Computed values

compound & space group & case & expt. & theory & remark & result \\
\hline
rhombohedral CuInC₂O₆ & R3̄ & +1.5% biaxial strain in the (0001) plane & - & SevenNet-l3i5 (machine-learned potential) & - & volume 11 Å³/atom \\
trigonal ordered GaTe₀.₅Se₀.₅ & P3m1 & at 2 GPa & - & PBE+D3(BJ) & - & volume 26 Å³/atom \\
rhombohedral ordered Mg₁.₅Zn₀.₅SiO₄ & R3̄m & +1.6% biaxial strain in the (0001) plane & - & DFT-PBE & doubtful & hole mass (harmonic mean over directions) 1.447 m_e \\
monoclinic B₃Al₂Sb₅ & C2 & - & - & DFT-PBE & without LO-TO splitting & highest zone-center phonon 535 cm-1 \\
cubic silicon & Ia3̄ & +2% biaxial strain in the (001) plane, other dimensions held & - & DFT-PBE & - & lowest optical phonon at the zone centre (negative if imaginary) 158.8 cm⁻¹ \\
BiYO2Te & I4mm & - & - & DFT-PBE & - & electron effective mass 0.18 m_e \\
spinel tin nitride & Fd3̄m & at 9 GPa & Sn3N4 (γ, spinel, Fd-3m) at ambient pressure: band gap 1.6 eV (direct, approximate) & HSE06@PBE & - & calculated smallest direct gap 2.022 eV \\
AuCu3-type YIn₃ & Pm3̄m & - & - & DFT-PBEsol & doubtful & mean Fermi velocity 6.420 10⁵ m/s \\
Co2Si & Pnma & - & - & DFT-PBEsol & - & density of states within about 0.4 eV of the Fermi level 0.993 states/eV per atom; spin polarisation near the Fermi level -3.98 %; largest spin moment on one atom 0.299 μB \\
orthorhombic MgZnCu & Imma & +1.2% uniaxial strain along [100] & - & PBE+D3(BJ) & doubtful & energy relative to the unstrained cell 1.203 meV/atom \\
Bi2Sb4Se2Te7 & C2/m & +2.4% uniaxial strain along [010] & - & PET-MAD-S 1.6+D3(BJ) (machine-learned potential) & - & volume 33 Å³/atom \\
rhombohedral GaAlO₃ & R3̄c & - & - & DFT-PBEsol & - & electron effective mass 0.31 m_e \\